Calculated properties

copper indium telluride (CuInTe2) (space group Pmn2_1) (biaxially strained by -3% in the (001) plane) was studied in r²SCAN, where its longest distance from Cu to its first shell of neighbours equals 2.606 Å and its strain normal to the (001) plane equals 3.596 %.
Within r2SCAN+D3(BJ), CuInBr4 (space group C2/m) (-1.2% biaxial strain in the (100) plane) is found to have a longest distance from Cu to its first shell of neighbours of 2.680 Å and a strain normal to the (100) plane of 0.835 %.
Within r²SCAN, Cu2CoI4 (space group Fmm2) (biaxially strained by +1.5% in the (001) plane) is found to have a longest distance from Cu to its first shell of neighbours of 2.618 Å and a strain normal to the (001) plane of -1.757 %.
Sc2CuAgO4 (space group C2/m) (at 4.5 GPa) was studied in r²SCAN, where its longest distance from Cu to its first shell of neighbours equals 1.848 Å and its change in volume equals -3.083 %.
V2Cu3Ni3 (space group Pmmm) (+3.6% uniaxial strain along [010]) was studied in GGA-PBEsol, where its longest distance from Cu to its first shell of neighbours equals 2.667 Å and its mean transverse strain equals -1.429 %.
Within r²SCAN, Ir2NiCu2Al5 (space group Cm) (biaxially strained by -1.5% in the (010) plane) is found to have a longest distance from Cu to its first shell of neighbours of 2.797 Å and a strain normal to the (010) plane of 0.794 %.
Within r²SCAN, CaCuO2 (space group P21/m) (at 2 GPa) is found to have a longest distance from Cu to its first shell of neighbours of 1.865 Å and a change in volume of -2.337 %.
SrCu2O3 (space group Cmmm) ([001] axis strained uniaxially by +1.5%) was studied in r²SCAN, where its longest distance from Cu to its first shell of neighbours equals 1.965 Å and its mean transverse strain equals -0.129 %.
CaCu2O3 (space group Pmmn) ([100] axis strained uniaxially by +1.5%) was studied in r²SCAN, where its longest distance from Cu to its first shell of neighbours equals 2.070 Å and its mean transverse strain equals -0.558 %.
Pt8Cu3AgGa4 (space group Immm) (under 2.5 GPa) was studied in r²SCAN, where its longest distance from Cu to its first shell of neighbours equals 2.950 Å and its change in volume equals -1.152 %.
RuCu3Al8 (space group C222) was studied in r²SCAN, where its longest distance from Cu to its first shell of neighbours equals 2.603 Å.
Within r²SCAN, Sr2CuF6 (space group Cmce) (+0.5% uniaxial strain along [100]) is found to have a longest distance from Cu to its first shell of neighbours of 1.894 Å and a mean transverse strain of -0.173 %.
Within r²SCAN, ZrCuAl (space group Imma) (+3% uniaxial strain along [010]) is found to have a longest distance from Cu to its first shell of neighbours of 2.584 Å and a mean transverse strain of -0.590 %.
Within r²SCAN, Pd3Cu7 (space group C2/m) ([001] axis strained uniaxially by +1.2%) is found to have a longest distance from Cu to its first shell of neighbours of 2.684 Å and a mean transverse strain of -0.400 %.
Within r²SCAN, AgCu2 (space group Cmcm) is found to have a longest distance from Cu to its first shell of neighbours of 3.125 Å.
La2NiCuSi4 (space group Amm2) was studied in r²SCAN, where its longest distance from Cu to its first shell of neighbours equals 2.468 Å.
Within GGA-PBEsol, Hf4FeCu3 (space group Pmmm) (biaxially strained by +2.4% in the (001) plane) is found to have a longest distance from Cu to its first shell of neighbours of 3.216 Å and a strain normal to the (001) plane of -2.229 %.
Na2CuSbS4 (space group Amm2) was studied in r²SCAN, where its longest distance from Cu to its first shell of neighbours equals 2.439 Å.
Cu5Ge (space group C2/m) (biaxially strained by -3.6% in the (100) plane) was studied in r²SCAN, where its longest distance from Cu to its first shell of neighbours equals 2.667 Å and its strain normal to the (100) plane equals 4.054 %.
Within r²SCAN, Ni3AuCu2Sn2 (space group Amm2) ([001] axis strained uniaxially by +3%) is found to have a longest distance from Cu to its first shell of neighbours of 3.079 Å and a mean transverse strain of -1.007 %.
Lu3CuO6 (space group P-1) was studied in r²SCAN, where its longest distance from Cu to its first shell of neighbours equals 1.879 Å.
CuAg5 (space group Cmmm) (-1.5% biaxial strain in the (001) plane) was studied in r²SCAN, where its longest distance from Cu to its first shell of neighbours equals 2.867 Å and its strain normal to the (001) plane equals 2.180 %.
PtCu (space group C2) (biaxially strained by -2.4% in the (100) plane) was studied in r²SCAN, where its longest distance from Cu to its first shell of neighbours equals 2.752 Å and its strain normal to the (100) plane equals 2.179 %.
Ru2AgCu3 (space group Amm2) was studied in r²SCAN, where its longest distance from Cu to its first shell of neighbours equals 2.881 Å.
wurtz-stannite copper zinc germanium selenide (biaxially strained by +0.8% in the (100) plane) was studied in r²SCAN, where its longest distance from Cu to its first shell of neighbours equals 2.431 Å and its strain normal to the (100) plane equals -0.686 %.
NbCu2CoAl2 (space group Pmma) (-1% uniaxial strain along [010]) was studied in r²SCAN, where its longest distance from Cu to its first shell of neighbours equals 3.090 Å and its mean transverse strain equals 0.396 %.
Within r²SCAN, SrCuInS3 (space group Cmcm) is found to have a longest distance from Cu to its first shell of neighbours of 2.369 Å.
Within r²SCAN, Ca2Cu3PdGe2P2 (space group C2) (biaxially strained by +0.8% in the (001) plane) is found to have a longest distance from Cu to its first shell of neighbours of 2.473 Å and a strain normal to the (001) plane of -0.755 %.
RuNiCu (space group Imm2) was studied in r²SCAN, where its longest distance from Cu to its first shell of neighbours equals 2.622 Å.
Within r²SCAN, Cu4BeZnGe2Se6Te2 (space group Pm) (biaxially strained by -0.8% in the (001) plane) is found to have a longest distance from Cu to its first shell of neighbours of 2.530 Å and a strain normal to the (001) plane of 0.527 %.
Within GGA-PBEsol, Ru3CoCu6Al2 (space group Cm) ([010] axis strained uniaxially by +1.5%) is found to have a longest distance from Cu to its first shell of neighbours of 3.080 Å and a mean transverse strain of -0.648 %.
Within r²SCAN, AgCuAu2Sn2 (space group Immm) ([100] axis strained uniaxially by +2%) is found to have a longest distance from Cu to its first shell of neighbours of 3.002 Å and a mean transverse strain of -0.726 %.